compound  symmetry  theory  energy separation to the next valence band of the same spin [eV]
CoCO3  #62  r2SCAN+U  0.00
AuGeF6  P-1  r2SCAN+rVV10  0.28